| compound | system | method | remark | result |
|---|---|---|---|---|
| amorphous SiO2 with 4.1 OH per nm² | bis(N,N'-diisopropylacetamidinato)cobalt adsorbed on a full inhibitor layer of (dimethylamino)trimethylsilane (bound by SiMe3(NMe2) + H* → SiC3H9* + C2H7N; 2.8 per nm²), less one molecule per cell,, 1.45 nm² cell | transition-state theory on ωB97M-V//r2SCAN+rVV10 | not checked against measurements; one patch of a glass that a learned potential made; the slab has a lower form; with estimated vibrations | log10 of the rate constant of molecular desorption in s⁻¹ (150 °C) 10.2; log10 of the rate constant of molecular desorption in s⁻¹ (250 °C) 12.1 |
| TiN(111), with a full layer of O in the places of the next N, and H on one O in three | HfCl4 adsorbed on a full inhibitor layer of 3-hexyne (bound by hexyne + H* → C6H11*; 3.1 per nm²), 1.62 nm² cell | transition-state theory on optB88-vdW//r2SCAN+rVV10 | not checked against measurements; with estimated vibrations | log10 of the rate constant of molecular desorption in s⁻¹ (150 °C) 11.1; log10 of the rate constant of molecular desorption in s⁻¹ (250 °C) 12.2; log10 of the rate constant of molecular desorption in s⁻¹ (350 °C) 12.8 |
| Ru (0001), bare | bis(ethylcyclopentadienyl)ruthenium adsorbed on a full inhibitor layer of butylsilane (bound by SiH3(nBu) → SiC4H10* + H2; 6.3 per nm²), 1.57 nm² surface unit cell | transition-state theory on rev-vdW-DF2//r2SCAN+rVV10 | not checked against measurements; the reference layer relaxed to a lower form; with estimated vibrations | log10 of the rate constant of molecular desorption in s⁻¹ (150 °C) 12.2 |
| chlorinated monoclinic HfO2(-111), with 2.3 terminal Cl and 6.9 bridging Cl per nm² | tricarbonyl(trimethylenemethane)ruthenium adsorbed, 1.31 nm² cell | transition-state theory on HSE06-D3(BJ)//r2SCAN+rVV10 | not checked against measurements; includes the strain of a crowded layer | log10 of the rate constant of molecular desorption in s⁻¹ (150 °C) 10.8; log10 of the rate constant of molecular desorption in s⁻¹ (250 °C) 12.0; log10 of the rate constant of molecular desorption in s⁻¹ (350 °C) 12.8 |
| Cu (111), bare | isopropoxodimethylaluminium adsorbed on a full inhibitor layer of acetylacetone (enol) (bound by Hacac → C5H7O2* + ½ H2; 2.7 per nm²), 1.48 nm² surface unit cell | transition-state theory on r2SCAN+rVV10 | not checked against measurements; the inhibitors move aside, over an unknown barrier; with estimated vibrations | log10 of the rate constant of molecular desorption in s⁻¹ (150 °C) 3.8; log10 of the rate constant of molecular desorption in s⁻¹ (250 °C) 6.7; log10 of the rate constant of molecular desorption in s⁻¹ (350 °C) 8.6 |
| W (110), bare | W(CO)6 adsorbed on a full inhibitor layer of aniline (bound by aniline → C6H6N* + ½ H2; 2.7 per nm²), less one molecule per cell,, 1.48 nm² surface unit cell | transition-state theory on r2SCAN+rVV10 | not checked against measurements; with estimated vibrations | log10 of the rate constant of molecular desorption in s⁻¹ (150 °C) 12.3 |
| Si(100)-(2×1), with one NH2 and one H on each dimer, and every NH2 on the same side of the row | (cyclopentadienyl)tris(dimethylamido)hafnium adsorbed, 1.18 nm² cell | transition-state theory on rev-vdW-DF2//r2SCAN+rVV10 | not checked against measurements | log10 of the rate constant of molecular desorption in s⁻¹ (150 °C) 12.7 |